non-crystalline SiO2 with 4.1 surface OH groups per square nanometer, pentakis(dimethylamido)tantalum adsorbed on a full inhibitor layer of bis(dimethylamino)dimethylsilane (bound by SiMe2(NMe2)2 + H* → SiC4H12N* + C2H7N; 2.1 per nm²), 1.45 nm² cell by transition-state theory on HSE06-D3(BJ)//r2SCAN+rVV10 (remark: not checked against measurements; one patch of a glass that a learned potential made; the slab has a lower form; with estimated vibrations) -> Arrhenius activation energy of molecular desorption (250 °C) 0.77 eV, log10 of the rate constant of molecular desorption in s⁻¹ (150 °C) 10.5, log10 of the rate constant of molecular desorption in s⁻¹ (250 °C) 12.3